Computed values

Within r²SCAN+rVV10, the band of the torsion of OH bonded to Si (one mode per cell) at the reacting site before the step O-Hf(OMe)3* → O-HfH(OMe)2* + H2C=O (earlier: Hf(OMe)4 monomer binds at O-H and loses OMe as MeOH) on low-cristobalite SiO₂(101) (single-silanol coverage: 4.9 nm⁻²) (1.6 nm² cell) (remark: not checked against measurements) is found to have an infrared intensity (per cell, field normal to the surface) of 6.1 km/mol.